First-principles data

## Pb<sub>3</sub>ZrHf<sub>2</sub>O<sub>9</sub> [Amm2]
SCAN results
calculated min. direct gap: 3.197 eV

## GaAlN2 [R3m], -1.5% uniaxial strain along [11-20]
WC results
calculated min. direct gap: 2.613 eV